wurtzite aluminum nitride, rhenium substituting for aluminum, charge +3, spin 1/2, about Cs symmetry, nucleus: Al with 4 N at 1.85 to 1.99 Å, 3.13 Å from the atom with the most spin / PBEsol on HSE06 geometries (remark: the isotropic part lacks core polarization) / a_iso(²⁷Al): 33.0 MHz / ²⁷Al dipolar hyperfine coupling b (A∥ = a_iso + 2b): 3.11 MHz